ordered Ti0.5Hf0.5S2 in #65, on the lattice of SnHfS4
functional: DFT-LDA
calculated band gap: 0.00 eV

Rb6PbO5 in #107
functional: MACE-MPA-0 (machine-learned potential)
volume: 22.5 Å³/atom

ordered Cd0.5Zn0.5S in #156, +1.2% biaxial strain in the (0001) plane
functional: GGA-PBEsol
energy relative to the unstrained cell: 2.140 meV/atom
mean in-plane stress, positive in tension: 1.253 GPa

LiSbSe2 in #141, +0.75% biaxial strain in the (100) plane
functional: r2SCAN meta-GGA
volume: 23.2 Å³/atom

ScGe2SbTe5 in #156, +3% biaxial strain in the (0001) plane
functional: rev-vdW-DF2
calculated band gap: 0.30 eV

rock salt SiC in #225
functional: GGA-PBE
density of states within about 0.2 eV of the Fermi level: 0.159 states/eV per atom
mean Fermi velocity: 5.020 10⁵ m/s
energy relative to the P3m1 structure: 741.3 meV/atom

LiLaSb2O7 in I-4m2
functional: DFT-LDA
remark: doubtful: the gap is so narrow that the bands may be inverted
hole mass (harmonic mean over directions): 4.671 m_e

Cd4Mg2S3Se3 in #156
functional: MACE-MPA-0 (machine-learned potential)
volume: 27.2 Å³/atom